| Formula | Symmetry | Method | Result |
|---|---|---|---|
| CsNO2 | P3121 | r2SCAN meta-GGA | hole self-trapping energy 1.28 eV; depth of the self-trapped hole's level 2.84 eV |
| Co2Zr6NaCsP4S4 | #166 | r2SCAN meta-GGA | density 5.22 g/cm³; energy above competing phases 1 meV/atom; cohesive energy 5.44 eV/atom; states at Fermi level 0.23 per eV per atom |
| Sn5Cu2Pt3Hf3Sc2 | #5 | r2SCAN meta-GGA | formation energy -0.86 eV per atom |
| RbGaH3 | P21/c | r2SCAN meta-GGA | net magnetic moment 0.00 μB per atom |